formula	space group	system	method	remark	result
Tc-Fe-Al compound TcFeAl	I4mm	(103) face	r²SCAN	-	surface energy σ 2.38 J/m^2
ScOBr on ZrSeS	-	-	r2SCAN+rVV10	-	E_b 10.7 meV/Å²; separation between the two sheets 3.39 angstrom; interface dipole potential step -0.0479 eV
cubic ZrB₁₂(111)/rhombohedral Ba₂PCl(0001)	-	-	r2SCAN+rVV10	-	minimum atom–atom distance between film and substrate 1.89 angstrom; interfacial dipole energy 1.75 eV
monoclinic TaSb₂(20-1)/tetragonal K₂MgH₄(001)	-	-	r2SCAN+rVV10	this method failed a lab check: work of separation	work of separation 0.289 J/m^2
Pt on BP(110)	-	-	r²SCAN	-	energy per unit interface area -0.0133 J/m^2
hexagonal Nb₄AlC₃(0001)/rhombohedral GeSb₂Te₄(0001), fit 2	-	-	r2SCAN+rVV10	this method failed a lab check: work of separation	work of separation 1.83 J/m^2
Rh(001) on VN(110)	-	-	r2SCAN+rVV10	-	work of separation 4.08 J/m^2; W_ad (capped at 2γ_metal) 4.08 J/m^2; Young contact angle θ_Y 70.9 degrees; separation between the metal and substrate slabs 1.72 angstrom
Al₂O₃/Os₃Ni interface	-	-	r²SCAN	a learned potential made the glass	work function of the separated electrode 4.71 eV; unrelaxed interfacial separation energy per unit area 1.61 J/m^2